Calculated properties

PdAl [P213], Ge substituting for Al, 1 in 16 | r2SCAN | DOS within ~0.4 eV of E$_{F}$: 0.208 states/eV per atom
Pd$_{5}$La$_{3}$Si [C2/m], substitutional Ag impurity at the Pd site (Ag$_\text{Pd}$) (12-fold site), 1 out of 20 | MACE-MPA-0 (machine-learned potential) | substitutional energy: 1.07 eV
CoRb$_{2}$I$_{4}$ [P2$_{1}$/m] | PBEsol+SOC | maximum atom-resolved spin moment: 2.260 μB | maximum absolute site-resolved orbital moment m$_{orb}$: 0.205 μB
WB$_{2}$ [R$\bar{3}$m] | HSE06 | DOS within ~0.4 eV of E$_{F}$: 0.123 states/eV per atom
Sn$_{3}$YLa$_{4}$ (101) [I4/mcm], 11.1 Å thick | HSE06 | work function φ: 3.07 eV
In3Al2N2P3 [Imm2], (010) surface, 5.8 Å film | HSE06 | specific surface energy: 1.04 J/m2
Rh$_{2}$CaGe$_{2}$ [P4/nmm], neutral missing Ca atom (v$_\text{Ca}$), simulation box of 30 atoms | vdW-DF2 | DOS within ~0.4 eV of E$_{F}$: 0.464 states/eV per atom
NiRuY$_{2}$ (110) [Fm$\bar{3}$m], 4.7 Å thick | HSEsol (remark: doubtful: it includes the strain energy of another functional's geometry) | specific surface energy: 1.36 J/m2